Simulation summary

nickel monosilicide (Pmmn), (010) slab, 9.8 Å film
functional: MACE-MPA-0 (machine-learned potential)
remark: doubtful
surface energy per unit area: 1.66 J/m²

GeTiO4 (Cmmm), (100) slab, 9.7 Å film
functional: rigid-ion Morse (force field)
surface energy per unit area: 1.90 J/m²

LiBeP (P4/nmm), (100) slab, 5.4 Å film
functional: PBE
surface energy per unit area: 0.80 J/m²

LaPtGe (I41md), (110) slab, 7.5 Å film
functional: PET-OMat-S (machine-learned potential)
surface energy per unit area: 0.91 J/m²

hexagonal close-packed zinc, (10-10) slab, 9.0 Å film
functional: LDA (VWN)
remark: doubtful: it includes the strain energy of another functional's geometry
surface energy per unit area: 0.98 J/m²
experiment: Zn (P63/mmc): mean surface energy = 0.83 J/m² (solid-vapor, at the melting point)

Rb2Pd3Se4 (Fddd), (010) surface, 8.5 Å film
functional: r2SCAN
surface energy per unit area: 0.79 J/m²

RuIr (C2/m), (100) slab, 4.4 Å film
functional: r2SCAN
remark: doubtful: it includes the strain energy of another functional's geometry
surface energy per unit area: 2.53 J/m²

InSn2 (P21), (100) surface, 8.9 Å film
functional: MACE-MPA-0 (machine-learned potential)
surface energy per unit area: 0.32 J/m²

AuCuSn2 (P-3m1), (11-20) surface, 4.3 Å film
functional: PBEsol
remark: doubtful: it includes the strain energy of another functional's geometry
surface energy per unit area: 0.80 J/m²

magnesium oxide (F-43m), (110) slab, 11.4 Å film
functional: PBE
surface energy per unit area: 1.32 J/m²
experiment: MgO (Fm-3m): surface energy = 1.2 J/m² (experimental)

In2Si2O7 (C2/m), (110) surface, 5.2 Å film
functional: PET-OMat-S (machine-learned potential)
surface energy per unit area: 0.84 J/m²

β-silicon nitride, (0001) slab, 7.3 Å film
functional: r2SCAN
surface energy per unit area: 3.03 J/m²
experiment: Si3N4 (phase not stated): mean surface energy = 1.8 J/m² (powder, clean, not oxidised)

Pb2SeTe (R-3m), (11-20) surface, 4.4 Å film
functional: LDA
surface energy per unit area: 0.35 J/m²

Sn3SeTe2 (C2/m), (010) slab, 13.1 Å film
functional: PBEsol
surface energy per unit area: 0.33 J/m²

Pd2Zn (Pnma), (010) slab, 8.4 Å film
functional: PET-OMat-S (machine-learned potential)
surface energy per unit area: 1.28 J/m²

PtPdGe2 (P21/m), (010) slab, 7.3 Å film
functional: PET-OMat-S (machine-learned potential)
surface energy per unit area: 0.99 J/m²

AgInTe2 (R3m), (11-20) surface, 4.6 Å film
functional: PW91
remark: doubtful: it includes the strain energy of another functional's geometry
surface energy per unit area: 0.13 J/m²

monoclinic CuF2 (P21/c), (001) surface, 9.4 Å film
functional: PBE
surface energy per unit area: 0.53 J/m²

InGaPSb (R3m), (11-20) slab, 6.4 Å film
functional: PBEsol
surface energy per unit area: 0.63 J/m²

CsNa2BO3 (Pmmn), (100) slab, 5.9 Å film
functional: SevenNet-l3i5+D3(BJ) (machine-learned potential)
surface energy per unit area: 0.58 J/m²

Ta2VCN2 (Amm2), (010) slab, 4.5 Å film
functional: LDA
surface energy per unit area: 3.84 J/m²

KMnP (P4/nmm), (100) slab, 9.5 Å film
functional: SevenNet-0 (machine-learned potential)
remark: not the ground state
surface energy per unit area: 0.58 J/m²

rock-salt strontium oxide, (110) slab, 5.4 Å film
functional: PBEsol
remark: doubtful: it includes the strain energy of another functional's geometry
surface energy per unit area: 1.41 J/m²

RhPt (R-3m), (11-20) surface, 6.8 Å film
functional: PBEsol
surface energy per unit area: 2.53 J/m²

KFeSe2 (C2/c), (001) slab, 10.4 Å film
functional: PBE
remark: not the ground state
surface energy per unit area: 0.42 J/m²

BaMn2Sb2 (I4/mmm), (101) surface, 8.4 Å film
functional: PBE
remark: not the ground state; doubtful: it includes the strain energy of another functional's geometry
surface energy per unit area: 0.61 J/m²

magnesium tin nitride (P-6m2), (11-20) slab, 3.7 Å film
functional: SevenNet-0 (machine-learned potential)
surface energy per unit area: 1.15 J/m²

NiFe (P-6m2), (11-20) slab, 4.9 Å film
functional: optB88-vdW
remark: doubtful: it includes the strain energy of another functional's geometry
surface energy per unit area: 2.72 J/m²

wurtzite AlP (P63mc), (11-20) surface, 9.7 Å film
functional: PBEsol
surface energy per unit area: 0.91 J/m²

copper, (111) slab, 10.5 Å film
functional: rSCAN
surface energy per unit area: 1.54 J/m²
experiment: Cu (Fm-3m): mean surface energy = 1.67 J/m² (solid-vapour, used for boundary data at 1065 C)

beta-antimony tetroxide, (001) slab, 9.1 Å film
functional: MACE-MPA-0 (machine-learned potential)
surface energy per unit area: 0.81 J/m²

WMoSi4 (P21/m), (010) slab, 9.0 Å film
functional: PBE
remark: doubtful: it includes the strain energy of another functional's geometry
surface energy per unit area: 2.31 J/m²